First-principles data

Task: estimate the r2SCAN+rVV10 result for La6RhP2S3 (C2/m).
Answer: worst-axis resistivity scaling figure of merit ρ$_{0}$ × λ 93.2 ×10⁻¹⁶ Ω m²

Task: estimate the DFT (r2SCAN) result for Cr$_{5}$LiS$_{8}$ (Cm).
Answer: VB1–VB2 splitting in the spin channel of the VBM 0.09 eV

Q: What does DFT (r2SCAN) give for YMg3Zn (P21/m)?
A: The Drude plasma energy ħΩ_p is 4.27 eV, the rms Fermi velocity ⟨v_F²⟩^(1/2) is 5.47 ×10⁵ m/s, the bulk resistivity × electron mean free path is 15.9 ×10⁻¹⁶ Ω m², the minimum plasma frequency is 3.03 eV, the maximum plasma frequency is 5.47 eV and the best-axis ρλ is 10.1 ×10⁻¹⁶ Ω m².

Task: estimate the DFT (r2SCAN) result for LuK$_{3}$B$_{24}$ (Amm2).
Answer: calculated VBM–CBM gap 0.00 eV

Q: What does DFT (r2SCAN) give for Mg3RhAg (Cmcm)?
A: The σ$_{abs}$/V for a small spherical nanoparticle in water at λ = 400–700 nm is 22 μm²/μm³ and the σ$_{abs}$/V for a small spherical nanoparticle in water at λ = 700–1350 nm is 4.6 μm²/μm³.

Q: What does DFT (r2SCAN) give for WVNb$_{14}$ (P4/mmm)?
A: The avg. Bader charge (Nb) is 0.06 e, the avg. Bader charge (V) is 0.21 e and the avg. Bader charge (W) is -1.00 e.

Q: What does DFT (r2SCAN) give for Ga$_{3}$Co$_{2}$Ca$_{2}$ (C2/m)?
A: The Drude plasma energy ħΩ_p is 2.69 eV, the rms Fermi velocity ⟨v_F²⟩^(1/2) is 3.33 ×10⁵ m/s, the bulk resistivity × electron mean free path is 24.6 ×10⁻¹⁶ Ω m², the minimum plasma frequency is 1.87 eV, the maximum plasma frequency is 3.59 eV and the best-axis ρλ is 14.6 ×10⁻¹⁶ Ω m².

Task: estimate the DFT (r2SCAN) result for Al$_{6}$PtY (P4/mmm).
Answer: bare Drude plasma energy 4.27 eV, lowest plasmon excitation energy 15.70 eV, negative of the ratio of the real to the imaginary part of the permittivity at 633 nm 0.01, α$_{s}$ (opaque sample) 39 %, T$_{lum}$ (film thickness 10 nm) 19 % and width of the hyperbolic frequency range 0.00 eV

Q: What does r2SCAN+rVV10 give for C4H14Cl4CuN2 (P21/c)?
A: The total magnetic moment per atom is 0.04 μB/atom.

Task: estimate the r2SCAN+rVV10 result for InAu$_{2}$AsSe$_{4}$ (P1).
Answer: bulk elastic modulus 24 GPa

Q: What does DFT (r2SCAN) give for Al$_{4}$CoGd$_{2}$Ge$_{2}$ (I4/mmm)?
A: The formation energy from the elements is -0.66 eV atom⁻¹.

Q: What does r2SCAN+U give for YCrW2O8 (P2/c)?
A: The electric field gradient V$_{zz}$ at W is 8.22 ×10²¹ V/m² and the asymmetry parameter of the electric field gradient at W is 0.96.

Q: What does DFT (r2SCAN) give for Y2FeRh4B4 (Fmmm)?
A: The interband ε$_{2}$ at 3 eV is 12 and the interband ε$_{2}$ at 5 eV is 8.7.

Q: What does r2SCAN+rVV10 give for LaSbS3 (P21/c)?
A: The calculated E$_{g}$^dir is 1.98 eV and the calculated band gap with SOC is 1.79 eV.

Q: What does DFT (r2SCAN) give for Al$_{2}$AuNi$_{3}$ (P4/mmm)?
A: The Drude plasma energy ħΩ_p is 5.71 eV, the rms Fermi velocity ⟨v_F²⟩^(1/2) is 5.69 ×10⁵ m/s, the bulk resistivity × electron mean free path is 8.93 ×10⁻¹⁶ Ω m², the minimum plasma frequency is 5.33 eV, the maximum plasma frequency is 5.89 eV and the best-axis ρλ is 8.40 ×10⁻¹⁶ Ω m².

Q: What does DFT (r2SCAN) give for AlIr$_{5}$Mg$_{2}$P$_{2}$ (P4/mbm)?
A: The DOS at E$_{F}$ with SOC is 0.26 per eV per atom and the binding energy per atom relative to free atoms (SOC included) is 5.14 eV atom⁻¹.

Task: estimate the DFT (r2SCAN) result for IrRh$_{2}$Cr (P4/mmm).
Answer: unsigned on-site spin magnetic moment (Cr, w/ SOC) 2.74 μB

Q: What does r2SCAN shifted to the HSE06 gap give for baddeleyite-type NbON?
A: The principal refractive index at 589 nm (axis close to the bc-plane normal) is 2.99, the principal index of refraction at λ = 589 nm with vibration direction 9° from c is 3.08 and the refractive index for 589 nm light polarised parallel to the b-axis is 3.26.

Task: estimate the r2SCAN+rVV10 result for Fr2LiCmBr6 (Fm-3m).
Answer: electron density-of-states effective mass 18 m0, effective DOS N$_{c}$ (T = 300 K) 1.9e+21 cm⁻³, separation between the lowest conduction band and the next one of the same spin 0.12 eV, E$_{CBM}$(opposite spin) − E$_{CBM}$ 0.96 eV, hole eff. mass 1.8 m0 and valence band DOS mass 5.2 m0

Q: What does DFT (r2SCAN) give for Cs$_{2}$TiO$_{8}$P$_{2}$ (P2$_{1}$2$_{1}$2$_{1}$)?
A: The formation energy from the elements is -2.68 eV atom⁻¹.

Q: What does r2SCAN+rVV10 shifted to the HSE06 gap give for Cd$_{2}$Ba$_{5}$Sb$_{4}$O$_{2}$ (C2/m)?
A: The principal index of refraction at λ = 589 nm with vibration direction 23° from c is 3.69, the refractive index for 589 nm light polarised parallel to the b-axis is 3.65 and the refractive index for 589 nm light polarised at an angle of 20° to the a-axis is 3.77.

Task: estimate the r2SCAN+rVV10 shifted to the HSE06 gap result for PdK$_{4}$P$_{2}$S$_{8}$ (P-1).
Answer: absorption threshold for vertical transitions at α = 1 μm⁻¹ 2.98 eV, calculated energy difference ΔE (absorption onset minus band gap) 0.15 eV, absorption threshold for vertical transitions at α = 10 μm⁻¹ 3.93 eV, linear absorption coefficient (direct transitions, 589 nm) 0.00 per μm and ideal solar cell efficiency for a 0.5 μm thick absorber with direct absorption only 4.4 %

Task: estimate the r2SCAN+rVV10 result for Ba3Zn (Cmcm).
Answer: logarithmic volume derivative of the magnetic moment 0.29 and K 10.7 GPa

Task: estimate the DFT (r2SCAN) result for SrZr$_{4}$As$_{6}$O$_{24}$ (R-3).
Answer: 15 component of the elastic stiffness tensor in Voigt notation -1.5 GPa